Calculated properties

According to r2SCAN, Tl<sub>4</sub>BeAl<sub>4</sub>Si<sub>2</sub>S<sub>13</sub> (I-4c2, #120) has a high-frequency dielectric constant ε<sub>∞</sub> (r2SCAN) of 4.61.
According to r2SCAN, Al<sub>4</sub>SiC<sub>4</sub> (Pmmn, #59) has a high-frequency dielectric constant ε<sub>∞</sub> (r2SCAN) of 7.18.
At the r2SCAN level, Ta<sub>3</sub>O<sub>7</sub>Br (Cmcm, #63) shows a high-frequency dielectric constant ε<sub>∞</sub> (r2SCAN) of 4.92.
At the r2SCAN level, Zn<sub>8</sub>P<sub>2</sub>SeS<sub>3</sub>Br<sub>2</sub> (P-4, #81) shows a high-frequency dielectric constant ε<sub>∞</sub> (r2SCAN) of 5.86.
According to r2SCAN, HfMo2O8 (P-3m1) has a high-frequency dielectric constant ε<sub>∞</sub> (r2SCAN) of 3.75.
According to r2SCAN, KB<sub>5</sub>C (P3<sub>1</sub>, #144) has a high-frequency dielectric constant ε<sub>∞</sub> (r2SCAN) of 5.77.
At the r2SCAN level, Li18Cd11Sn9AsHS39 (P1) shows a high-frequency dielectric constant ε<sub>∞</sub> (r2SCAN) of 4.63.
According to r2SCAN, LiCaB<sub>9</sub> (P4/mmm, #123) has a high-frequency dielectric constant ε<sub>∞</sub> (r2SCAN) of 7.27.
At the r2SCAN level, spinel ZnSc<sub>2</sub>Se<sub>4</sub> shows a high-frequency dielectric constant ε<sub>∞</sub> (r2SCAN) of 8.01.
At the r2SCAN level, Ca<sub>6</sub>Ga<sub>2</sub>As<sub>2</sub>Se<sub>5</sub> (P6<sub>3</sub>/mmc, #194) shows a high-frequency dielectric constant ε<sub>∞</sub> (r2SCAN) of 7.04.
According to r2SCAN, Ba<sub>3</sub>Cd<sub>2</sub>As<sub>2</sub>S<sub>2</sub> (R-3m, #166) has a high-frequency dielectric constant ε<sub>∞</sub> (r2SCAN) of 7.38.
At the r2SCAN level, LiHgBO3 (C2/c) shows a high-frequency dielectric constant ε<sub>∞</sub> (r2SCAN) of 3.70.
According to r2SCAN, selenium dioxide (Ama2, #40) has a high-frequency dielectric constant ε<sub>∞</sub> (r2SCAN) of 3.78.
According to r2SCAN, Tl<sub>3</sub>SrHgTa<sub>3</sub>O<sub>14</sub> (R-3m, #166) has a high-frequency dielectric constant ε<sub>∞</sub> (r2SCAN) of 5.99.
According to r2SCAN, Sr2La3In2TaO12 (P-1) has a high-frequency dielectric constant ε<sub>∞</sub> (r2SCAN) of 4.28.
According to r2SCAN, AcWO4Cl (P21/c) has a high-frequency dielectric constant ε<sub>∞</sub> (r2SCAN) of 3.73.